Calculated properties

At the transition-state theory on rev-vdW-DF2 with r²SCAN+rVV10's prefactor level, a single Hf adatom on bare CoSi2(111), ending in a Si-Co-Si trilayer (remark: the same calculation in r2SCAN+rVV10 missed its lab check on barriers) shows a Γ_hop per path in the easiest direction at 25 °C of 2.2e-13 s⁻¹, a Γ_hop per path in the easiest direction at 100 °C of 2.5e-08 s⁻¹, a Γ_hop per path in the easiest direction at 250 °C of 0.015 s⁻¹ and a Γ_hop per path in the easiest direction at 400 °C of 25 s⁻¹.
According to GGA-PBEsol, vacancy-mediated diffusion of substitutional Ti paired with a vacancy on the Al sublattice along the Σ3 (111)[11̄0] symmetric tilt boundary of CsCl-type RhAl (remark: not checked against measurements) has a migration barrier along [11̄0] of 2.73 eV, a migration barrier along [112̄] of 2.73 eV, an excess migration barrier over bulk for the easiest direction of -0.11 eV and a migration barrier in the easiest direction minus the bulk's, plus the segregation energy of -1.34 eV.
According to r²SCAN+rVV10 on rescaled PBEsol geometries, an A-step kink (close-packed edge, square microfacet) on (111) terraces of cubic Ir [Fm3̄m] (from the unreconstructed (15 13 23) vicinal surface, kink spacing 12.2 Å, terrace width 8.9 Å) (remark: this method missed its lab check; not converged with the slab's thickness or the k-mesh) has an energy cost of forming a single kink of 267 meV, an inverse linear density of thermal kinks estimated at 25 °C with no kink–kink interaction of 4400 nm, an inverse linear density of thermal kinks estimated at 200 °C with no kink–kink interaction of 95 nm and an inverse linear density of thermal kinks estimated at 400 °C with no kink–kink interaction of 14 nm.
At the DD-PBE0 on HSE06 geometries level, a defect pair of a substitutional Be atom and a substitutional O atom in cubic C [Fd3̄m] (charge -1, spin 1/2, about Cs symmetry, nucleus: C with 4 C at 1.53 to 1.55 Å, 2.33 Å from the atom with the most spin) shows a ¹³C Fermi contact term a of 35.8 MHz, a dipolar ¹³C hyperfine coupling constant T (A∥ = a_iso + 2T) of 3.79 MHz and a ∫(ρ↑ − ρ↓) dV over the atom's Voronoi cell of 0.033 electrons.
According to r²SCAN+rVV10, Sr-doped m-Hf₀.₂₅Zr₀.₇₅O₂ (P21/c), 6.25 cat% Sr, with 3.12% compensating O vacancies (zero pressure, one Zr₂₃Hf₇Sr₂O₆₂ SQS) (remark: not checked against measurements) has an isotropic aggregate bulk modulus, (KV + KR)/2 of 158 GPa and a modulus of rigidity (Hill average) of 87 GPa.
At the HSE06 hybrid DFT level, a vacancy of P in zinc-blende GaP [F-43m] (net spin 1 μB at charge +2 and 0 μB at charge +1) (remark: one charge is never the lowest (negative U); such barriers missed their lab check, and real ones can be far lower) shows a ΔEb for hole capture, q = +1 (classical, from potential energy curves along the configuration coordinate) of 0.14 eV.
According to binary-encounter-Bethe (BEB) theory on G0W0 levels//ωB97X-D3(BJ), gaseous SnMe2(OMe)2 (name: dimethoxodimethyltin) (remark: not checked against measurements) has an incident electron energy at maximum ionization cross section of 76 eV.
At the HISS level, C on O's site near the interface of amorphous Al2O3 on amorphous InGaZnO4 (0.1 Å into the amorphous InGaZnO4 from interface 2) (remark: one site in one model; shallow levels aren't counted; includes a wider rearrangement of the stack; its depth differs with its charge) shows a thermodynamically stable charge state with EF at the valence band maximum of amorphous InGaZnO₄ of 6 e and a stable charge q with the Fermi energy at the amorphous InGaZnO₄ conduction-band edge of 0.00 e.
At the RPBE on r²SCAN geometries level, Au migration by the vacancy mechanism in Ta2C [P-3m1] (on Ta's site, paired with a vacancy of Ta, rich limits set by the pure elements or spontaneous vacancies, ignoring other compounds) (remark: the same calculation in r2SCAN missed its lab check; diffusion in real samples may be far faster) shows a Ta-rich activation energy for diffusion via equilibrium vacancies of 7.24 eV and a C-rich activation energy for diffusion via equilibrium vacancies of 6.24 eV.
According to r2SCAN meta-GGA, BAs [F-43m] (in tension along [211], other stresses relaxed) (remark: not checked against measurements) has a nominal tensile strain at the stress maximum of 16.2 %.
According to rev-vdW-DF2, the band of the bend of OH bonded to La (one mode per cell) at the reacting site after the step La-O-H* + HfCl4 → La-O-HfCl3* + HCl (earlier: LaCp3 binds at O-H and loses Cp as CpH, then H2O replaces the grafted group's Cp with OH, releasing CpH (twice)) on hydroxylated α-cristobalite SiO₂(101) (single silanols, 4.9 OH/nm²) (1.6 nm² surface cell) (remark: not checked against measurements; the product may have lower forms; less sure, as it couples to atoms that were held) has a per-cell infrared absorption intensity for light polarized normal to the surface of 0.0 km/mol.
According to ωB97X-D3(BJ), the gas-phase protolysis NbCp(CO)4 + CH3OH → Nb(CH3O)(CO)4 + CpH has a newly formed Nb–O bond distance in product 1 of 1.90 Å, a Nb-O Mayer BO (bond formed, product 1) of 0.89, a Hirshfeld charge of Nb in the first product of 0.49 e, a r_H–C (new bond in product 2) of 1.11 Å and a MBO of the newly formed H–C bond in product 2 of 0.92.
According to rev-vdW-DF2, the fragmentation of surface-bound Mo(NH)(PF₃)₄ into surface-bound Mo(NH)(PF₃)₃ and PF₃ on the (001) face of beta-Mo₂N terminated by molybdenum and nitrogen (remark: this method missed its lab check; a bond is so stretched that an adsorbate may be little more than its pieces; further bonds break past the saddle; the top lies below the separated reactants or products) has a reaction barrier measured from the adsorbed reactant of -0.01 eV.
At the r2SCAN meta-GGA level, Zn_Hf defect near the interface between amorphous HfO₂ and the amorphous In₃GaZn₂O₈ beneath it (in a-HfO₂ at 0.9 Å from interface 2, site with 8 bonds to O, EF set at the a-In₃GaZn₂O₈ valence-band edge, against hcp Zn and hcp Hf phases) (remark: one site in one model; not checked against measurements) shows a formation energy of the defect with charge q = -1 of 10.09 eV and a formation energy of the defect with charge q = -2 of 10.72 eV.
According to r2SCAN meta-GGA, B bound to the Si vacancy in hexagonal Si₂V [P6₂22] (remark: not checked against measurements) has a common logarithm of the vacancy content per matrix atom that puts half of the B in B–vacancy complexes at 100 °C of -32.1, a common logarithm of the vacancy content per matrix atom that puts half of the B in B–vacancy complexes at 400 °C of -18.4 and a common logarithm of the vacancy content per matrix atom that puts half of the B in B–vacancy complexes at 800 °C of -12.1.
At the HSE06 hybrid DFT level, Cu replacing Hf in tetragonal HfO₄Si [I4₁/amd] (charge +1, spin 2, about C1 symmetry, nucleus: Hf with 8 O at 2.07 to 2.28 Å, 3.88 Å from the atom with the most spin) (remark: a lower, rearranged state exists) shows a ∫(ρ↑ − ρ↓) dV over the atom's Voronoi cell of -0.011 electrons, a s contribution to the site's PAW-sphere spin magnetisation of -0.001 electrons, a p contribution to the site's PAW-sphere spin magnetisation of -0.001 electrons and a d contribution to the site's PAW-sphere spin magnetisation of -0.010 electrons.